{"formula": "a-InGaZnO4 (cooling rate 270 K/ps)", "case": "Zn atom (neighbours O at 1.88, 1.90 and 1.95 Å; nearest metal Zn at 3.07 Å; 2.02 Å from the defect) at an O vacancy (charge +1; the missing O was bonded to 1 Ga and 2 Zn; nearest metals Ga at 1.6 Å, Zn at 2.0 Å, Zn at 2.4 Å, Ga at 2.7 Å and Ga at 2.7 Å)", "xc": "DFT-r2SCAN", "remark": "a learned potential made the glass; this form is never the stable one in HSE06", "atomic s spin population ρ_s in the PAW sphere [electrons]": 0.002, "p spin population ρ_p inside the atom's PAW sphere [electrons]": 0.011, "d contribution to the atomic spin moment inside the PAW sphere [electrons]": 0.013}